Simulation summary

Y4Sc3InN8 (space group P2/m) by r²SCAN (remark: doubtful: it includes the strain energy of another functional's geometry) -> E_f -1.79 eV atom⁻¹
GePSe3 (space group P21/c) by GGA-PBEsol (remark: doubtful: it includes the strain energy of another functional's geometry) -> E_f -0.12 eV atom⁻¹
Ni4GeSi3 (space group Pm) by r²SCAN (remark: doubtful: it includes the strain energy of another functional's geometry) -> E_f -0.41 eV atom⁻¹
Ti3Al5 intermetallic (space group Pmmm) by r²SCAN -> E_f -0.46 eV atom⁻¹
cobalt monosilicide (space group P63/mmc) by GGA-PBEsol -> E_f 0.05 eV atom⁻¹ [experiment: CoSi (P213): formation enthalpy -100.4 kJ/mol (298 K)]
FeCo2Ni (space group C2/m) by GGA-PBEsol (remark: doubtful: it includes the strain energy of another functional's geometry) -> E_f 0.03 eV atom⁻¹
lithium manganese phosphate (space group P-42c) by GGA-PBEsol -> E_f -2.15 eV atom⁻¹
LaCrGe2 (lanthanum chromium germanide) (space group Cmcm) by PET-OMat-S (machine-learned potential) -> E_f -0.42 eV atom⁻¹
YTlGe (yttrium thallium germanide) (space group Cmcm) by GGA-PBE -> E_f -0.40 eV atom⁻¹
LaZrNO2 (space group Pmma) by GGA-PBEsol (remark: doubtful: it includes the strain energy of another functional's geometry) -> E_f -2.74 eV atom⁻¹
Ir2PtNiSi4 (iridium platinum nickel silicide) (space group Pm) by GGA-PBEsol -> E_f -0.72 eV atom⁻¹
GdRh3Hg3Ge4 (space group P-6m2) by PBE+U -> E_f -0.14 eV atom⁻¹
Pb8SSe7 (space group Pmmm) by revPBE (remark: doubtful: it includes the strain energy of another functional's geometry) -> E_f -0.52 eV atom⁻¹
Mo2V2S7Se (space group P3m1) by MACE-MPA-0 (machine-learned potential) (remark: doubtful: it includes the strain energy of another functional's geometry) -> E_f -0.80 eV atom⁻¹
V2IrNiSi2 (space group R3m) by GGA-PBEsol -> E_f -0.47 eV atom⁻¹
Li2CuAs (space group Fm-3m) by vdW-DF-cx -> E_f -0.30 eV atom⁻¹
NbReS2Se2 (space group P3m1) by optB88-vdW -> E_f -0.71 eV atom⁻¹
CSi11 (space group C2) by LDA -> E_f 0.07 eV atom⁻¹
In2AlN3 (space group P63mc) by GGA-PBE -> E_f -0.27 eV atom⁻¹
MgNbPBr (space group Pmm2) by WC (remark: doubtful: it includes the strain energy of another functional's geometry) -> E_f -0.16 eV atom⁻¹
KPt2S3 (potassium platinum sulfide) (space group R-3m) by r²SCAN (remark: doubtful: it includes the strain energy of another functional's geometry) -> E_f -0.83 eV atom⁻¹
TaHf7Si8 (tantalum hafnium silicide) (space group Pmmm) by WC (remark: doubtful: it includes the strain energy of another functional's geometry) -> E_f -0.47 eV atom⁻¹
Mg2ZnSe2S (space group Cmc21) by MS2 (remark: doubtful: it includes the strain energy of another functional's geometry) -> E_f -1.17 eV atom⁻¹
Hf9WFe3P (hafnium tungsten iron phosphide) (space group P63/mmc) by GGA-PBE -> E_f -0.28 eV atom⁻¹
Hf2Nb5N7 (hafnium niobium nitride) (space group C2/m) by GGA-PBE -> E_f -1.18 eV atom⁻¹
Sn3Ge3N8 (space group Imm2) by PET-OMat-S+D3(BJ) (machine-learned potential) -> E_f 0.00 eV atom⁻¹
NbWCo6 intermetallic (space group P-6m2), ferromagnetic order by GGA-PBE -> E_f -0.11 eV atom⁻¹
TiWC (titanium tungsten carbide) (space group P3m1) by GGA-PBEsol -> E_f -0.52 eV atom⁻¹
zirconium disulfide (space group P42/nmc) by MACE-MPA-0 (machine-learned potential) (remark: doubtful: it includes the strain energy of another functional's geometry) -> E_f -1.29 eV atom⁻¹ [experiment: ZrS2 (hexagonal, P-3m1): formation enthalpy -577.4 kJ/mol (298 K)]
Li6CdCl8 (space group Fm-3m) by RPBE -> E_f -1.69 eV atom⁻¹
Ga3ScO6 (gallium scandium oxide) (space group Cm) by GGA-PBEsol -> E_f -2.29 eV atom⁻¹
MgZrO3 (space group C2/m) by SevenNet-0 (machine-learned potential) -> E_f -2.91 eV atom⁻¹